Simulation summary

bare β-Ga2O3(010), surface Ga atom (bonded to 3 O, and to Cl of the adsorbate; 0.1 Å below the adsorbate-free surface's top heavy atom; one of 2 alike) beside the adsorbed product of the step TiCl4 → TiCl3* + Cl*, coverage 0.73 per nm²
functional: PBEsol ΔSCF on r2SCAN+rVV10 geometries
remark: its lab check passed, but had no case like this; the surface is metastable, as it has a lower form; the product may have lower forms
core-level Ga 2p3/2 binding-energy shift (relative to the substrate's own line): 0.62 eV

freestanding HfO₂ membrane with (111) faces and 5 cation layers, derived from the polar oIII polymorph (Pca2_1), c as the polar axis, 4 O removed from each side per 45 Å² cell, 2 F added for every O removed
functional: one-shot HSE06 on r2SCAN+rVV10 orbitals and geometries
remark: not checked against measurements
change in ionisation energy from the bare film (from the bulk band edge, mean of both faces): 1.43 eV

RuO2 [P42/mnm], rutile-type structure, in tension along [110], other stresses relaxed
functional: DFT-r2SCAN
remark: run without spin, though a magnetic state lies lower at the highest stress; past the peak, where the crystal may have given way; past the first instability in r2SCAN
transverse strain (along [001], at 9.7% tensile strain): -9.9 %

the reaction AlH3(N(CH3)3)* → AlH2(N(CH3)3)* + H* on Mo(110) precovered with 8.0 Cl per nm², 1.12 nm² cell
functional: harmonic transition-state theory on optB88-vdW//rev-vdW-DF2
remark: the same calculation in rev-vdW-DF2 missed its lab check on clean surfaces' barriers; the layer rearranges into a higher form than its reference, and a lower one may exist; it may split as it lands; the barrier may be too high, as the path starts above the reactants' lowest state; the saddle has no imaginary mode on a rigid slab; may be too fast, as any rise to the separated fragments isn't counted
log10 of the forward rate constant in s⁻¹ (200 °C): 8.0
log10 of the forward rate constant in s⁻¹ (300 °C): 8.9
log10 of the forward rate constant in s⁻¹ (400 °C): 9.5